Calculated properties

Ag2HfS6Sc2 (P-31m) | r²SCAN shifted to the HSE06 gap | refractive index extrapolated to infinite wavelength: 2.80 | clamped-ion dielectric permittivity ε(∞): 7.86 | real part of the complex refractive index at 589 nm: 3.24 | long-wavelength birefringence: 0.027 | birefringence at 589 nm: 0.057 | photon energy hν at the 1 per micron onset of direct absorption: 2.32 eV